Computed values

[PBE0-D3(BJ)/SMD//B3LYP-D4] Si-N bond breaking by H3PO4(aq) in SiCN modeled as a Si(CH3)(NH2)2-NHSiH3 cluster, 1 M etchant, 3 more waters treated explicitly, associative channel (remark: this method missed its lab check; probably overstates the barrier, as another protonated group would leave first; ωB97M-V's Si-N barriers are far below those from measured etch rates): effective activation Gibbs energy at 25 °C (maximum rise above the lowest preceding minimum, reactants included) = 48.8 kJ/mol, per-bond log10 TST rate (rate in s⁻¹) for 1 M etchant at T = 25 °C = 4.2